| formula | space group | system | functional | remark | result |
|---|---|---|---|---|---|
| Pd₂CdIn₂ | P3̄m1 | wavelength: 633, thickness: 10 | PBEsol, for the best-conducting or the mean polarisation | - | energy of the lowest plasmon for the best-conducting or the mean polarisation 11.27 eV |
| CsInSnTe₄ | Ama2 | temperature: 300 | Boltzmann equation in PET-MAD, on a structure that the potential relaxed and DFT didn't | - | share of the lattice thermal conductivity that is tunnelling between modes at 300 K by the Boltzmann equation in a learned potential 13 %; share of the heat-carrying phonons' scattering that is by four-phonon collisions at 300 K by the Boltzmann equation in a learned potential 19 %; free path beyond which half of the heat is carried at 300 K by the Boltzmann equation in a learned potential 8.8 nm |
| LiCa₂PtN₂ | Pmmm | - | DFT-r2SCAN | - | resistivity at 300 K of a square wire 8 nm wide in r2SCAN 3.0 μΩ cm |
| tetragonal Na₃PO₄ | - | - | DFT-r2SCAN | without LO-TO splitting | top optical phonon 1099 cm-1 |